DFT results

The initial uptake of bis(ethylcyclopentadienyl)ruthenium after the inhibitor benzotriazole (100 Pa; a full layer wherever it stays) on bare Cu(111) against SiOCH (modelled by methylated amorphous SiO2 with 2.8 Si-CH3 and 1.4 OH per nm²) (10 Pa precursor partial pressure) was studied in transition-state theory on r²SCAN+rVV10 (no better than guessing on published processes) (remark: this method missed its lab check on sticking probabilities; first steps on ideal surfaces, not a film's selectivity; one patch of a glass that a learned potential made; the limits are for a further step that takes 1 s or no time; the slab may have a lower form; this approach missed its lab check on selectivity; uptake on Cu(111) is rough; uptake on SiOCH may be too high), where its lower bound on the base-10 logarithm of the uptake rate on Cu(111) relative to SiOCH at 150 °C equals -32.5 and its upper limit of log10(R_Cu(111)/R_SiOCH) for uptake at 150 °C equals -28.6. Within optB88-vdW//rev-vdW-DF2, HMe-amd adsorbed on Rh(111) (HMe-amd: N,N'-dimethylacetamidine) (remark: the same calculation in rev-vdW-DF2 missed its lab check) is found to have an adsorption energy (negative values indicate binding) of -2.04 eV and a formation energy relative to CH4(g), NH3(g) and H2(g) of 2.45 eV. Within HSE06 on r²SCAN+rVV10 geometries, tetragonal (P42/nmc) ZrO2 with uncompensated vacancies on 1.56% of the O sites (clamped to the polar phase's (001) plane at -2% biaxial strain, in its own lowest orientation, Zr32O63 cell) (remark: not checked against measurements) is found to have a theoretical electronic band gap (counting any defect levels) of 2.24 eV. Within scalar-relativistic LDA, a two-atom system of uncharged Mg and Sb in free space (lowest state found, head-on (180° c.m. scattering), c.m. energies) (remark: not checked against measurements) is found to have a distance of closest approach at 1000 eV of 0.526 Å.